Computed values

At the r2SCAN meta-GGA level, a (0001) slab of kagome Fe$_3$Sn$_2$ (R$\bar{3}$m) (remark: perhaps lowered by a distortion) shows a surface energy of 0.93 J/m².
According to r²SCAN+rVV10, an interstitial C atom in Zn$_2$Sn$_2$Sb$_3$P (C2) has a binding energy of one added C atom of -3.66 eV, a volume that one added C atom takes up of 15.3 Å³ and a change of the cell's net moment with one C atom added of 2 μB.
According to r2SCAN meta-GGA, YRu$_2$ (P6$_3$/mmc) has a formation energy of -0.31 eV per atom.
According to HSE06 hybrid DFT, Y$_{15}$Ag$_{16}$SbSe$_{32}$ (P1) has a calculated band gap of 2.10 eV.
According to PBEsol against the same mixture relaxed again, YAM (yttrium aluminum monoclinic) (compare: mixture) has an energy in PBEsol above the mixture of its competing phases of 43 meV per atom.
At the r2SCAN meta-GGA level, Cu$_8$Ge$_3$ (C2/m) shows a formation energy of 0.06 eV per atom.
At the r2SCAN meta-GGA level, CaPd$_2$Pt$_3$ (P6/mmm) shows a volume of 18.0 Å³ per atom.
At the BEEF-vdW, on RPBE's structures level, a (100) slab of ZrTa$_3$C$_4$ (I4/mmm) shows an adsorption energy of H by BEEF-vdW of 0.16 eV.
According to RPBE, a (10$\bar{1}$0) slab of Zr$_2$InN (P6$_3$/mmc) has an adsorption energy of whole H2O in RPBE of -0.55 eV.
According to r2SCAN meta-GGA, the (110) surface of ThCu4Zn2 (I4/mmm) has a surface energy of 1.42 J/m².
According to r²SCANh, Pb$_{16}$ZrTi$_7$O$_{32}$ (Cm) has a calculated band gap with spin-orbit coupling of 3.39 eV and a density of 7.02 g/cm³.
According to r²SCAN+rVV10, Sc$_3$CuO (R$\bar{3}$c) has a mean surface energy of the equilibrium shape of 1.837 J/m², a share of the equilibrium shape on its main form of face of 22 %, a flatness of the equilibrium shape of 1, an elongation of the equilibrium shape of 1, a sphericity of the equilibrium shape of 0.97 and a formation energy of a 5 nm particle of -1.280 eV per atom.
According to r2SCAN meta-GGA, MnCo7 (Fm-3m) has a formation energy of 0.00 eV per atom.
At the DFT-LDA level, Hf4GaAlC2 (P-6m2) shows a bulk modulus of 154 GPa.
According to r2SCAN meta-GGA, a (011) slab of tau7-Fe$_2$Al$_3$Si$_3$ (no spin) has a work function of 4.48 eV.
According to r2SCAN meta-GGA, TiTaMo (Cm) (no spin) has a density of 10.75 g/cm³, a cohesive energy of 6.16 eV/atom and a states at Fermi level of 1.282 per eV per atom.
According to r2SCAN meta-GGA, tetragonal Cu9NdSn4 (001) (#140) has a work function of 3.72 eV.
At the r²SCAN+rVV10 level, a (100) slab of Sc$_5$W$_2$C$_7$ (Cmmm) shows a work function of 3.72 eV.
According to r2SCAN meta-GGA, interstitial H in Y4C7 (P21/c) has a volume that one added H atom takes up of 1.3 Å³ and a change of the cell's net moment with one H atom added of 0.00 μB.
At the r2SCAN meta-GGA level, a neutral V vacancy in V2IrB2 (Pnnm) shows a change of the net moment by a vacancy of 0.00 μB.
According to HSE06 hybrid DFT, CuIn3Sb2Te2 (P-4m2) has a calculated band gap of 0.49 eV.
At the r²SCAN+rVV10 level, a (12$\bar{3}$2) slab of Mg$_2$Ni$_3$Si Laves phase (no spin) shows a surface energy of 2.20 J/m².
According to HSE06 hybrid DFT, SnSiO$_3$ (P2/c) has a calculated least direct gap of 3.51 eV, a calculated band gap with spin-orbit coupling of 3.50 eV, a density of 4.27 g/cm³ and an energy above competing phases of 49 meV/atom.
At the RPBE level, a (0001) slab of CePt$_4$B (P6/mmm) shows an adsorption energy of H by RPBE of -0.48 eV, an adsorption energy of S by RPBE of -1.819 eV and an adsorption energy of H less that of S by RPBE of 1.34 eV.